W2Nb4Ta3 (space group C2/m) | r2SCAN meta-GGA | avg. Bader charge (Ta) 0.21 e | avg. Bader charge (Nb) 0.19 e | avg. Bader charge (W) -0.68 e
Ni5Ga3Sn2 (space group Cmcm) | r2SCAN meta-GGA | avg. Bader charge (Ni) -0.36 e | avg. Bader charge (Ga) 0.32 e | avg. Bader charge (Sn) 0.42 e
Al2Pd3Ca (space group P6/mmm) | r2SCAN meta-GGA | avg. Bader charge (Ca) 1.44 e | avg. Bader charge (Pd) -1.55 e | avg. Bader charge (Al) 1.61 e
Ti3Rh2IrGa3 (space group P-62m) | r2SCAN meta-GGA | avg. Bader charge (Ti) 1.35 e | avg. Bader charge (Rh) -1.05 e | avg. Bader charge (Ir) -1.78 e | avg. Bader charge (Ga) -0.06 e
Sr3GaSb3 (space group Cmce) | r2SCAN+rVV10 | avg. Bader charge (Sr) 1.42 e | avg. Bader charge (Ga) 0.12 e | avg. Bader charge (Sb) -1.46 e
In2PbSrI6 (space group R3) | r2SCAN+rVV10 | avg. Bader charge (Sr) 1.54 e | avg. Bader charge (Pb) 1.05 e | avg. Bader charge (In) 0.66 e | avg. Bader charge (I) -0.65 e
HfPu2Tl3Se6 (space group C2/m) | r2SCAN+rVV10 | avg. Bader charge (Tl) 0.55 e | avg. Bader charge (Pu) 1.60 e | avg. Bader charge (Hf) 2.05 e | avg. Bader charge (Se) -1.15 e
SrAu2Al (space group Pnma) | r2SCAN meta-GGA | avg. Bader charge (Sr) 1.45 e | avg. Bader charge (Au) -1.61 e | avg. Bader charge (Al) 1.76 e
In5PtCa3 (space group P-62m) | r2SCAN meta-GGA | avg. Bader charge (Ca) 1.35 e | avg. Bader charge (Pt) -1.57 e | avg. Bader charge (In) -0.50 e
Al2CuNiLa (space group P4/nmm) | r2SCAN meta-GGA | avg. Bader charge (La) 1.46 e | avg. Bader charge (Ni) -2.25 e | avg. Bader charge (Cu) -1.29 e | avg. Bader charge (Al) 1.04 e
AuCu2Ge (space group Pnma) | r2SCAN meta-GGA | avg. Bader charge (Cu) 0.15 e | avg. Bader charge (Au) -0.52 e | avg. Bader charge (Ge) 0.21 e
C16H14NPS2 (space group Pc) | r2SCAN+rVV10 | avg. Bader charge (C) -0.11 e | avg. Bader charge (H) 0.07 e | avg. Bader charge (P) 1.74 e | avg. Bader charge (N) -1.31 e | avg. Bader charge (S) 0.17 e